DFT results

Q: What does PBEsol ΔSCF on r2SCAN+rVV10 geometries give for a Se atom (bonded to 2 H, and to Ir of the surface) of intact adsorbed H2Se on adsorbate-free Ir(111) (adsorbate coverage of 0.98 per nm²) (remark: its lab check passed, but had no case like this; its calibration, in a metal, may not carry over; at best metastable, as a reacted form is lower)?
A: The Se 3d5/2 core-level binding energy relative to E$_F$ (calibrated against one experimental peak) is 55.85 eV.